First-principles data

HSE06 on r²SCAN geometries predicts that a Ga atom (bonded to 4 O; 3.29 Å from the defect) at interstitial H (charge -1; as a hydroxyl; nearest metals Ga at 2.2 Å, Ga at 2.7 Å, Ga at 3.0 Å, Ga at 3.2 Å and Ga at 3.3 Å) in amorphous Ga2O3 (remark: such values missed their lab check; a learned potential made the glass; metals trap two of the electrons, and in HSE06 such forms are almost never as stable as charge +1; includes a lasting rearrangement of the glass) has a ⁷¹Ga quadrupole coupling C_Q (eQV_zz/h) of -15.0 MHz.
DFT (PBEsol) predicts that an adsorbed Ni5 cluster on the basal plane of monolayer 1T-HfS2 (lowest-energy structure found, unreacted with the surface) (remark: the same calculation in r2SCAN+rVV10 missed its lab check; rests on an intact structure that is metastable against reacting with the surface) has a cluster binding energy per atom vs. separated adatoms on the surface (positive = bound) of -0.41 eV, a dissociation energy for loss of one atom as an isolated adatom of -0.46 eV, a formation energy per atom relative to the bulk metal of 0.62 eV, a mean adsorption energy per atom relative to free atoms (positive = exothermic) of 4.83 eV and an energy to split into supported clusters of 3 and 2 atoms of -0.05 eV.